DFT results

According to r2SCAN, Fe₁₃SnGe₂ (space group P4/mmm) has a magnetic moment of 2.10 μ_B/atom.